Ag18CuN6Se5O18 [P3], (10-11) surface by r2SCAN -> surface energy 0.44 J/m²
Ta2N(310) surface [P4_2/mnm] by r2SCAN -> surface energy 2.59 J/m²
ScTaGe [P4/nmm], (001) surface by r2SCAN -> surface energy 1.10 J/m²
Rb6PdGe2(01-15) surface [R-3m] by PBEsol -> surface energy 0.21 J/m²
Sc4GeS2(01-18) surface [R-3m] by r2SCAN -> surface energy 0.70 J/m²
La3Si2O7Cl3(10-1) surface [P2_1] by r2SCAN -> surface energy 0.72 J/m²
TlScS2(0001) surface [P6_3/mmc] by r2SCAN (remark: may be polar) -> surface energy 0.80 J/m²
NaRh4As12(310) surface [Im-3] by r2SCAN+rVV10 -> surface energy 1.23 J/m²
δ-Y2S3(10-2) surface [P2_1/m] by r2SCAN -> surface energy 0.48 J/m²
VFe [Pm-3m], (211) surface by r2SCAN -> surface energy 2.67 J/m²
HfMnGe [P-62m], (20-21) surface by r2SCAN -> surface energy 1.91 J/m²
LaMg6Ag4(20-21) surface [P-6m2] by r2SCAN -> surface energy 0.87 J/m²